Simulation summary

Formula, System, Method, Remark, Result
unsupported (001) nanosheet comprising 6 cationic layers of m-Hf0.5Zr0.5O2 (P21/c), "alternating Hf and Zr planes, bare surfaces", r²SCAN+rVV10, not checked against measurements; the k-mesh can miss a band edge, "electron affinity (from the bulk band edge, face with the higher vacuum level) 3.41 eV; electron affinity (from the bulk band edge, face with the lower vacuum level) 3.30 eV"
a-In–Ga–Zn–O with cation ratio In:Ga:Zn = 2:1:3, "O atom (bonded to 2 In and 1 Ga; 2.55 Å from the defect) at an O vacancy holding two H (charge 0; as two H on metals; the missing O was bonded to 1 In, 1 Ga and 2 Zn; nearest metals Ga at 1.9 Å, Zn at 2.1 Å, Zn at 2.1 Å, In at 2.4 Å and Zn at 3.3 Å)", r²SCAN, such values missed their lab check; a learned potential made the glass, quadrupole coupling C_Q of ¹⁷O 4.92 MHz; field-gradient asymmetry η 0.80